{"formula": "second saddle point on the path by which HF and H3O⁺ together cleave the Ga–N bond of the GaN model compound GaCl2(H2O)-NHGa(OH)2(H2O) in water", "case": "3 further explicit waters, etchant at 1 mol/L, its parts already together, a path on which the metal first binds the new group; at this point: Ga-N breaks", "xc": "B3LYP-D4/C-PCM", "Ga–N distance to the leaving group [Å]": 3.205, "magnitude of the imaginary frequency ν‡ [cm⁻¹]": 65}